MgRh14Ir [P4/mmm] by r²SCAN → (ρλ)_max (worst transport axis) 7.05 ×10⁻¹⁶ Ω m²
Y3SnSe2 [Immm] by r2SCAN+rVV10 → (ρλ)_max (worst transport axis) 26.5 ×10⁻¹⁶ Ω m²
La2Rh3Ga [R-3m] by r²SCAN → (ρλ)_max (worst transport axis) 21.0 ×10⁻¹⁶ Ω m²
Sr2IrPt3Ga4 [P-4m2] by r²SCAN → (ρλ)_max (worst transport axis) 31.4 ×10⁻¹⁶ Ω m²
Y2ScZnN [P4/mmm] by r²SCAN → (ρλ)_max (worst transport axis) 28.2 ×10⁻¹⁶ Ω m²
Y5Pt2O12 [C2/m] by r²SCAN → (ρλ)_max (worst transport axis) 357 ×10⁻¹⁶ Ω m², transport spin polarization -99 %
BiSc4TeSe2 [P2/m] by r²SCAN → (ρλ)_max (worst transport axis) 36.1 ×10⁻¹⁶ Ω m²
ordered Hf0.5Zr0.5Zn3 [P-6m2] by r²SCAN → (ρλ)_max (worst transport axis) 14.8 ×10⁻¹⁶ Ω m²
YCo4Sn2Ge4 [I-42m] by r²SCAN → (ρλ)_max (worst transport axis) 41.2 ×10⁻¹⁶ Ω m²
Pd4AuBi [C2/m] by r²SCAN → (ρλ)_max (worst transport axis) 18.2 ×10⁻¹⁶ Ω m²
ScRhSn2 [Cmcm] by r²SCAN → (ρλ)_max (worst transport axis) 21.4 ×10⁻¹⁶ Ω m²
Ca2CuZn [P4/mmm] by r²SCAN → (ρλ)_max (worst transport axis) 10.1 ×10⁻¹⁶ Ω m²
LaRhAs [P-6m2] by r²SCAN → (ρλ)_max (worst transport axis) 33.9 ×10⁻¹⁶ Ω m²
La2AgIn [Pmm2] by r²SCAN → (ρλ)_max (worst transport axis) 30.9 ×10⁻¹⁶ Ω m²
Sc7Pd2Se2 [Imm2] by r²SCAN → (ρλ)_max (worst transport axis) 111 ×10⁻¹⁶ Ω m²
Sr2Au2Sn [C2/c] by r²SCAN → (ρλ)_max (worst transport axis) 82.5 ×10⁻¹⁶ Ω m²
YbCuAl [P-62m] by r²SCAN → (ρλ)_max (worst transport axis) 15.5 ×10⁻¹⁶ Ω m²
Ba2Pt4AgGa3 [P-4m2] by r²SCAN → (ρλ)_max (worst transport axis) 36.3 ×10⁻¹⁶ Ω m²
Ti3Ni2Rh2 [C2/m] by r²SCAN → (ρλ)_max (worst transport axis) 20.2 ×10⁻¹⁶ Ω m²
Li2ScIrO6 [P2_1/c] by r²SCAN → (ρλ)_max (worst transport axis) 140 ×10⁻¹⁶ Ω m²
Ca3MgN2 [C2/m] by r2SCAN+rVV10 → (ρλ)_max (worst transport axis) 232 ×10⁻¹⁶ Ω m²
Ti2Pd3Au2 [C2/m] by r²SCAN → (ρλ)_max (worst transport axis) 21.8 ×10⁻¹⁶ Ω m²
Sr2NiP2 [C2/m] by r²SCAN → (ρλ)_max (worst transport axis) 237 ×10⁻¹⁶ Ω m²
ScMnCoP2 [I-4m2] by r²SCAN → (ρλ)_max (worst transport axis) 17.4 ×10⁻¹⁶ Ω m²
YSc5Ag4 [P4/mmm] by r²SCAN → (ρλ)_max (worst transport axis) 62.0 ×10⁻¹⁶ Ω m²
ordered SrIn0.8Al0.2 [P4/mmm] by r²SCAN → (ρλ)_max (worst transport axis) 17.3 ×10⁻¹⁶ Ω m²
ScTa2Ru [Immm] by r²SCAN → (ρλ)_max (worst transport axis) 18.4 ×10⁻¹⁶ Ω m²
Sr2Rh3AuBi4 [P-4m2] by r2SCAN+rVV10 → (ρλ)_max (worst transport axis) 50.4 ×10⁻¹⁶ Ω m²
CaAg3Te3 [R-3] by r2SCAN+rVV10 → (ρλ)_max (worst transport axis) 33.6 ×10⁻¹⁶ Ω m²
Sc8SbAs3Te4 [R-3m] by r²SCAN → (ρλ)_max (worst transport axis) 39.7 ×10⁻¹⁶ Ω m²
CuAg3 [C2/m] by r²SCAN → (ρλ)_max (worst transport axis) 9.51 ×10⁻¹⁶ Ω m²
Y4Te2SeS [P2/m] by r2SCAN+rVV10 → (ρλ)_max (worst transport axis) 90.3 ×10⁻¹⁶ Ω m²